DFT results

At the r2SCAN+rVV10 level, orthorhombic Rh2Si2Se [Pbcn] shows a density of 6.97 g/cm³, an energy above competing phases of 333 meV/atom, a cohesive energy of 5.21 eV/atom and a states at Fermi level of 0.33 per eV per atom.

According to DFT-r2SCAN, Ni3Al4Ge3 [Im-3m] has a density of 5.62 g/cm³, an energy above competing phases of 280 meV/atom, a cohesive energy of 4.17 eV/atom and a states at Fermi level of 0.44 per eV per atom.

At the r2SCAN+rVV10 level, monoclinic ZrVTe4 [P2/m] shows a density of 6.30 g/cm³, an energy above competing phases of 27 meV/atom, a cohesive energy of 4.26 eV/atom and a states at Fermi level of 0.13 per eV per atom.

At the DFT-r2SCAN level, V6Ni5Cu4 [P42/mnm] shows a density of 7.92 g/cm³, a cohesive energy of 4.47 eV/atom and a states at Fermi level of 0.776 per eV per atom.

At the r2SCAN+rVV10 level, rhombohedral Hf2PNSe [R3m] shows a density of 8.91 g/cm³, an energy above competing phases of 145 meV/atom, a cohesive energy of 6.39 eV/atom and a states at Fermi level of 0.22 per eV per atom.

At the r2SCAN+U level, monoclinic Li2FeF4 [P2_1/c] shows a density of 3.53 g/cm³ and an energy above competing phases of 36 meV/atom.

According to DFT-r2SCAN, trigonal Hf3B [P-3m1] has a density of 12.72 g/cm³, an energy above competing phases of 35 meV/atom, a cohesive energy of 6.69 eV/atom and a states at Fermi level of 0.59 per eV per atom.

According to DFT-r2SCAN, orthorhombic W4CrFePtCu [Pma2] has a density of 15.65 g/cm³, an energy above competing phases of 88 meV/atom, a cohesive energy of 6.23 eV/atom and a states at Fermi level of 0.50 per eV per atom.

At the DFT-r2SCAN level, monoclinic Y2PtZrO6 [Cm] shows a density of 6.88 g/cm³, an energy above competing phases of 125 meV/atom and a cohesive energy of 6.75 eV/atom.

At the DFT-r2SCAN level, orthorhombic SrCoPdP2 [Cmme] shows a density of 5.84 g/cm³, a cohesive energy of 4.31 eV/atom and a states at Fermi level of 0.473 per eV per atom.

According to r2SCAN+rVV10, triclinic Ag4Hg3Sn2Se9 [P1] has a density of 6.79 g/cm³, an energy above competing phases of 28 meV/atom and a cohesive energy of 2.81 eV/atom.

At the r2SCAN+U level, triclinic Au2ZrTiO5 [P-1] shows a density of 8.45 g/cm³ and an energy above competing phases of 93 meV/atom.

According to r2SCAN+U, Co2As2O7 [P3] has a density of 4.09 g/cm³ and an energy above competing phases of 127 meV/atom.

At the DFT-r2SCAN level, triclinic AlB8 [P-1] shows a density of 2.63 g/cm³, an energy above competing phases of 16 meV/atom, a cohesive energy of 5.93 eV/atom and a states at Fermi level of 0.04 per eV per atom.

Experimentally, Zn3N2 (cubic D5_3 type, Ia-3) has a density of 6.22 g/cm³. According to DFT-r2SCAN, rhombohedral Zn3N2 [R-3m] has a density of 5.75 g/cm³ and a cohesive energy of 2.82 eV/atom.

According to r2SCAN+U, orthorhombic Li5V3O6F2 [Pmma] has a density of 3.79 g/cm³ and an energy above competing phases of 45 meV/atom.